| Crystal | Case | Theory | Remark | Result |
|---|---|---|---|---|
| InGaZnO4 (amorphous, quench rate = 270 K/ps) | Zn atom (bonded to 4 O; 2.48 Å from the defect) at an O vacancy holding two H (charge +2; as one H on metal and a hydroxyl; the missing O was bonded to 2 In and 2 Ga; nearest metals Ga at 1.8 Å, In at 2.0 Å, Ga at 2.4 Å, In at 2.6 Å and In at 3.7 Å) | LAK on r2SCAN geometries | such values missed their lab check; a learned potential made the glass; the sign means little, as η is near 1 | quadrupole coupling C_Q of ⁶⁷Zn -40.2 MHz |
| amorphous ternary oxide containing gallium and zinc in a mole ratio of 1 to 1 | Zn atom (bonded to 3 O; to 4 O without the defect; 2.30 Å from the defect) at an O vacancy (charge 0; the missing O was bonded to 2 Ga and 2 Zn; nearest metals Ga at 1.4 Å, Ga at 1.6 Å, Zn at 2.3 Å, Zn at 2.8 Å and Zn at 2.9 Å) | LAK on r2SCAN geometries | such values missed their lab check; a learned potential made the glass | quadrupole coupling C_Q of ⁶⁷Zn 45.4 MHz |
| amorphous 2:1:1 indium-gallium-zinc oxide | Zn atom (bonded to 4 O and 1 H; to 4 O without the defect; 1.95 Å from the defect) at interstitial H (charge -1; as H on metal; nearest metals In at 1.8 Å, Zn at 2.0 Å, In at 2.8 Å, In at 2.9 Å and Ga at 2.9 Å) | r²SCAN | such values missed their lab check; a learned potential made the glass; usually not the lowest form at this charge | quadrupole coupling C_Q of ⁶⁷Zn -32.8 MHz; field-gradient asymmetry η 0.27 |
| amorphous In-Ga-Zn oxide (In:Ga:Zn = 2:1:2) | Zn atom (bonded to 4 O; 3.12 Å from the defect) at interstitial H (charge -1; as a hydroxyl; nearest metals Ga at 2.5 Å, Ga at 2.6 Å, Zn at 2.7 Å, Zn at 2.7 Å and Zn at 3.0 Å) | HSE06 on r2SCAN geometries | such values missed their lab check; a learned potential made the glass; it may ionize in a larger cell; metals trap two of the electrons, and in HSE06 such forms are almost never as stable as charge +1; includes a lasting rearrangement of the glass | quadrupole coupling C_Q of ⁶⁷Zn 23.6 MHz |
| amorphous 1:3:2 indium-gallium-zinc oxide | Zn atom (bonded to 4 O; 2.45 Å from the defect) at interstitial H (charge +1; as a hydroxyl; nearest metals Ga at 2.4 Å, Zn at 2.5 Å, Ga at 2.9 Å, In at 3.0 Å and In at 3.0 Å) | LAK on r2SCAN geometries | such values missed their lab check; a learned potential made the glass; the sign means little, as η is near 1 | quadrupole coupling C_Q of ⁶⁷Zn -10.3 MHz |
| amorphous ternary oxide containing indium and zinc in a mole ratio of 1 to 5 | Zn atom (bonded to 4 O; 2.64 Å from the defect) at interstitial H (charge -1; as H on metal; nearest metals Zn at 1.6 Å, In at 2.1 Å, Zn at 2.6 Å, Zn at 3.2 Å and Zn at 3.2 Å) | HSE06 on r2SCAN geometries | such values missed their lab check; a learned potential made the glass; usually not the lowest form at this charge | quadrupole coupling C_Q of ⁶⁷Zn 18.8 MHz |
| amorphous Ga-Zn oxide (Ga:Zn = 1:2) | Zn atom (bonded to 4 O; 3.51 Å from the defect) at an O vacancy (charge +2; the missing O was bonded to 2 Ga and 2 Zn; nearest metals Ga at 2.1 Å, Zn at 2.4 Å, Zn at 2.8 Å, Ga at 3.0 Å and Zn at 3.4 Å) | HSE06 on r2SCAN geometries | such values missed their lab check; a learned potential made the glass; includes a lasting rearrangement of the glass | quadrupole coupling C_Q of ⁶⁷Zn 20.9 MHz |
| amorphous 2:3:1 indium-gallium-zinc oxide | Zn atom (bonded to 4 O; 2.27 Å from the defect) at an O vacancy (charge +2; the missing O was bonded to 1 In, 2 Ga and 1 Zn; nearest metals Ga at 1.9 Å, Ga at 2.2 Å, Zn at 2.3 Å, In at 2.7 Å and Ga at 3.0 Å) | LAK on r2SCAN geometries | such values missed their lab check; a learned potential made the glass | quadrupole coupling C_Q of ⁶⁷Zn -31.5 MHz |
| amorphous ternary oxide containing gallium and zinc in a mole ratio of 1 to 5 | Zn atom (bonded to 3 O; to 4 O without the defect; 1.89 Å from the defect) at an O vacancy (charge +2; the missing O was bonded to 4 Zn; nearest metals Zn at 1.9 Å, Zn at 2.4 Å, Zn at 2.7 Å, Zn at 2.8 Å and Ga at 3.1 Å) | HSE06 on r2SCAN geometries | such values missed their lab check; a learned potential made the glass; includes a lasting rearrangement of the glass | quadrupole coupling C_Q of ⁶⁷Zn 51.2 MHz |
| amorphous 1:3:6 indium-gallium-zinc oxide | Zn atom (bonded to 4 O; to 5 O without the defect; 2.01 Å from the defect) at an O vacancy holding one H (charge -1; as H on metal; the missing O was bonded to 1 Ga and 3 Zn; nearest metals Ga at 1.7 Å, Zn at 2.0 Å, Zn at 2.7 Å, Zn at 3.1 Å and Zn at 3.2 Å) | HSE06 on r2SCAN geometries | such values missed their lab check; a learned potential made the glass; it may ionize in a larger cell; metals trap two of the electrons, and in HSE06 such forms are almost never as stable as charge +1; the sign means little, as η is near 1 | quadrupole coupling C_Q of ⁶⁷Zn -32.9 MHz |
| amorphous 1:1:4 indium-gallium-zinc oxide | Zn atom (neighbours O at 1.95, 1.96 and 2.00 Å; H at 1.58 Å; nearest metal Zn at 2.81 Å; 1.58 Å from the defect) at an O vacancy holding one H (charge -1; as H on metal; the missing O was bonded to 4 Zn; nearest metals Zn at 1.5 Å, Zn at 1.7 Å, In at 2.1 Å, Zn at 2.7 Å and Zn at 3.3 Å) | LAK on r2SCAN geometries | such values missed their lab check; a learned potential made the glass; it may ionize in a larger cell; metals trap two of the electrons, and in HSE06 such forms are almost never as stable as charge +1; the sign means little, as η is near 1 | quadrupole coupling C_Q of ⁶⁷Zn 14.5 MHz; field-gradient asymmetry η 0.99 |
| amorphous 3:1:2 indium-gallium-zinc oxide | Zn atom (bonded to 5 O; 3.75 Å from the defect) at interstitial H (charge -1; as a hydroxyl; nearest metals In at 2.4 Å, In at 2.5 Å, Ga at 2.6 Å, Zn at 2.7 Å and Zn at 2.8 Å) | r²SCAN | such values missed their lab check; a learned potential made the glass; metals trap two of the electrons, and in HSE06 such forms are almost never as stable as charge +1; the sign means little, as η is near 1 | quadrupole coupling C_Q of ⁶⁷Zn 6.3 MHz; field-gradient asymmetry η 0.95 |